Calculated properties

1. Mo(110) with 3.6 F per nm² on its terrace, etch step *MoOF2 + *F → MoOF3(g) (the Mo is an adatom, and takes F from the terrace), 1.12 nm² cell: r²SCAN+rVV10 interatomic Mo-F distance in the activated complex (bond made by the reaction) 2.30 angstrom, Mo–F separation at the saddle point (shortest of 3 bonds broken in the reaction) 2.07 angstrom, Mo–F separation at the saddle point (longest of 3 bonds broken in the reaction) 3.67 angstrom, ω_imag at the TS, lower bound on its absolute value 95 cm^-1